Simulation summary

Crystal  Symmetry  Functional  Computed band gap [eV]
Ge2SnSSe5  Cm  HSE06+D3(BJ)  0.84